First-principles data

Formula  Symmetry  System  Functional  Shear modulus G [GPa]  Young's modulus E [GPa]
hexagonal C8 Lu1  P6/mmm  -  r²SCAN  118  296
orthorhombic Al2 Ni4 Sc3 Si2  Immm  -  PBE  55  143
orthorhombic Ir1 La2 Rh1  Amm2  -  r²SCAN  21  59
tetragonal Cs1 F2 O2 Ta1  P4/mmm  -  r²SCAN+rVV10  54  137
orthorhombic Ca1 H2 O4 Sn1  Fdd2  -  r²SCAN+rVV10  64  164
tetragonal Co2 Si2 U1  I4/mmm  -  r²SCAN  96  239
rhombohedral Ga1 La2 Rh3  R3̄m  -  r²SCAN  41  110
monoclinic Ce1 F6 Sr1  P2₁/m  no spin  r²SCAN  32.6  84.6
Na2MgNi6O14  C2  -  r²SCAN+rVV10  36.4  95.6
tetragonal Nb1 P1 Si1  P4/nmm  -  r²SCAN  95  240
MoNi3  Pmmn  -  r²SCAN  98  260
cubic Ir2 Lu1  Fd3̄m  -  r²SCAN  101.4  265
tetragonal Ge2 Pt2 Y1  P4/nmm  -  r²SCAN  21  59
WReNi2Ir2  P21/m  -  r²SCAN  143  374
rhombohedral Ir1 K1 O8 Pt3  R3̄m  -  r²SCAN  29  75
hexagonal In1 Pt2 Sm1  P6₃/mmc  -  PBE  38.8  105
tetragonal Eu1 La1 Si4  I4̄m2  -  r²SCAN  45.8  114
1H-CaAlSi  -  -  r²SCAN  43  105
LiBO2  I-42d  -  r²SCAN  120.7  293
tetragonal Ge2 Ni2 Pr1  P4/nmm  -  PBE  50.8  133
monoclinic C6 Cl8 Mg3 Na2  C2/m  -  r²SCAN+rVV10  23  59
Hf3Si2  P4/mbm  -  PBE  95.3  234
orthorhombic Al1 Ni1 Sc1  Cmcm  -  r²SCAN  68  172
hexagonal B1 Ga2 Ti6  P6̄2m  -  r²SCAN  98  239
orthorhombic Be2 Co1 Sc2  Immm  -  r²SCAN  48  124
rhombohedral Gd2 H4 Te1  R3̄m  -  r²SCAN  53.7  130
tetragonal Au2 Ca1 O4  I4₁/a  -  r²SCAN+rVV10  55  142
rhombohedral Au1 Na5 Sb2  R3̄m  -  r²SCAN+rVV10  8  23
CaLuAu2Si2  P-6m2  no spin  r²SCAN  50  124
monoclinic Sr₂ZnWO₆  -  -  r²SCAN  61  161
tetragonal Li2 N2 Si1  I4̄2d  -  r²SCAN  94  221
orthorhombic Ca1 N2 Ti1  Pmmn  -  r²SCAN+rVV10  63  164